{"formula": "substitutional S on Al sites at the Σ5 (210)[001] STGB in L1₂ Al₃Sc", "case": "0.89 solute atoms per nm²", "xc": "DFT-r2SCAN", "min. S-Al interatomic distance, d_min [angstrom]": 2.26, "min. S-Sc interatomic distance, d_min [angstrom]": 2.69, "Δδ_n (normal expansion, relative to clean GB) [angstrom]": -0.01}
{"formula": "CuAl2", "sg": "I4/mcm", "case": "S migration by the interstitial mechanism, at the highest saddle for diffusion along [001], S next to 5 Al and 4 Cu", "xc": "DFT-r2SCAN", "closest S-Al contact [angstrom]": 2.28, "closest S-Cu contact [angstrom]": 2.81, "S offset from the nearest ideal Al position [angstrom]": 1.68, "jump length λ of the sulfur atom [angstrom]": 2.40}
{"formula": "intermetallic TiAl", "sg": "P4/mmm", "case": "diffusion of interstitial sulfur, at the highest saddle for diffusion in three dimensions, S next to 3 Al and 3 Ti, host Al displaced off the lattice sites", "xc": "DFT-r2SCAN", "remark": "run without spin, though r2SCAN would give the crystal moments", "closest S-Al contact [angstrom]": 2.08, "closest S-Ti contact [angstrom]": 2.14, "d(S–V_Al) with the vacancy at the nearest ideal Al site [angstrom]": 1.35, "jump length λ of the sulfur atom [angstrom]": 2.31}